Calculated properties

crystal	symmetry	system	functional	result
orthorhombic CsCuS	Cmcm	-	hybrid DFT (HSE06)	calculated band gap 2.70 eV
GeSb2O6	P312	-	DFT (r2SCAN)	mean electron mass 0.43 electron masses
orthorhombic InHS$_{2}$	Pmn2$_{1}$	-	DFT (r2SCAN)	electronic permittivity 6.68; lowest optical vibration at Γ 62 cm⁻¹; highest vibration at Γ, with the longitudinal shift 2274 cm⁻¹; mean frequency of the polar vibrations 102 cm⁻¹
cubic Ba$_{2}$ZrTiO$_{6}$	Fm$\bar{3}$m	-	hybrid DFT (HSE06)	calculated least direct gap 3.89 eV
trigonal SnBrCl	P3m1	-	DFT (r2SCAN)	net moment 0.00 μB per atom
AsBa₂Br	#166	-	DFT (r2SCAN)	electronic permittivity by r2SCAN 5.41
orthorhombic LiLuC	Pnma	-	r2SCAN+D4 with independent particles and r2SCAN+D4's gap	electronic permittivity by independent particles 10.59; spread of the onset of absorption between polarisations 0.13 eV
rhombohedral NaAg$_{2}$YCl$_{6}$	R$\bar{3}$	-	r2SCAN+rVV10	calculated band gap 3.74 eV
tetragonal Cs$_{3}$LaI$_{4}$Br$_{2}$	P$\bar{4}$	-	G₀W₀@r2SCAN	calculated excess of the least direct gap over the band gap by G0W0, before the exciton 0.04 eV
Lu2Ni2I	P63/mmc	-	r2SCAN+rVV10	spin polarisation of the current, negative for the minority spin 0.0 %; root-mean-square Fermi velocity 2.64 10⁵ m/s; lowest plasma frequency of any direction 1.02 eV; resistivity times mean free path 27.2 10⁻¹⁶ Ω m²; resistivity times mean free path, along the best axis 20.0 10⁻¹⁶ Ω m²; resistivity times mean free path, along the worst axis 98.3 10⁻¹⁶ Ω m²
trigonal ScAlN$_{2}$	P3m1	start: r²SCAN	G₀W₀@r2SCAN	least direct gap by G0W0 from r2SCAN 4.87 eV; excess of the least direct gap over the band gap by G0W0 from r2SCAN 0.41 eV
rhombohedral AgMgF$_{3}$	R$\bar{3}$c	-	DFT (r2SCAN)	density 5.27 g/cm³; energy above competing phases -15 meV/atom; cohesive energy 4.22 eV/atom